Calculated properties

Formula; Symmetry; Case; Functional; Remark; Result
a-Al2O3/a-In3GaZn2O8 stack; -; "Al atom (bonded to 4 O at 1.77 to 1.82 Å; 2.1 Å from the defect's centre; 2.8 Å into the amorphous Al2O3 from the interface) at an O vacancy (charge +2; 3.3 Å into the amorphous Al2O3 from the interface) in a stack"; HSE06 ΔSCF; "atoms' shifts narrowly missed their lab check; one small model of the interface; includes a wider rearrangement of the stack; the frozen core made Al's shifts 12% off in test molecules"; core-level Al 2p binding-energy shift (relative to the mean line inside the amorphous Al2O3 without the defect) 1.03 eV
HfO2 (hafnium oxide); Pca2_1; fluorine–titanium complex (FO–TiHf), charge +2, spin 1/2, on the O site with 3 Hf at a mean 2.10 Å, about C1 symmetry, nucleus: O with 3 Hf at 2.01 to 2.20 Å, 4.98 Å from the atom with the most spin; HSE06 hybrid DFT; the electron may be partly the host's own; "principal ¹⁷O hyperfine value (smallest in size) -0.12 MHz; principal ¹⁷O hyperfine value (middle in size) -0.17 MHz; principal ¹⁷O hyperfine value (largest in size) -8.36 MHz; core-polarization part of the isotropic ¹⁷O hyperfine coupling 2.19 MHz"
an α-In2Se3-type monolayer of Al2Te3; -; uniform polarization reversal at fixed lattice; r2SCAN meta-GGA; not checked against measurements; switching barrier 162.19 meV per 5-atom cell
HfC (hafnium carbide); Fm-3m; Zn solute, Δμi ≤ 0 and vacancy E_f ≥ 0 as the only bounds on the rich limits, no limits from other compounds; PBEsol on r²SCAN geometries; the same calculation in r2SCAN missed its lab check; "equilibrium activation energy of diffusion by Hf vacancies, from its most stable site (Hf-rich) 14.56 eV; equilibrium activation energy of diffusion by C vacancies, from its most stable site (Hf-rich) 3.56 eV; equilibrium activation energy of diffusion by Hf vacancies, from its most stable site (C-rich) 10.91 eV; equilibrium activation energy of diffusion by C vacancies, from its most stable site (C-rich) 4.78 eV"
interfacial Sc at coincident Mo(110)/TiN(001); -; one impurity atom per 0.84 nm², near-coincidence match of 12:10 surface cells, in-plane rotation 26.2°, misfit accommodated by straining TiN -1.9% and -4.1%; DFT (PBEsol); "not checked against measurements; an idealized interface, with no sites tried inside the TiN"; segregation energy from a substitutional site in bulk Mo (negative if bound) (most stable site) -0.79 eV
amorphous In-Ga-Zn oxide (In:Ga:Zn = 1:2:1); -; "Ga atom (bonded to 4 O; to 5 O without the defect; 2.30 Å from the defect) at an O vacancy (charge +2; the missing O was bonded to 2 Ga and 1 Zn; nearest metals Zn at 2.1 Å, Ga at 2.3 Å, Ga at 2.9 Å, Ga at 3.0 Å and Zn at 3.7 Å)"; LAK on r²SCAN geometries; "such values missed their lab check; a learned potential made the glass"; quadrupole coupling C_Q of ⁷¹Ga 19.9 MHz
adsorbed Al(CH3)Cl on Al-terminated NiAl(100); -; -; RPBE//rev-vdW-DF2; the same calculation in rev-vdW-DF2 missed its lab check; formation energy (against Al(s), CH4(g), HCl(g) and H2(g)) -1.48 eV
an extra Ga atom in amorphous Ta2O5; -; Fermi level at mid-gap; r²SCAN+rVV10 on r²SCAN geometries; "not checked against measurements; a learned potential made the glass"; most stable charge state 3 e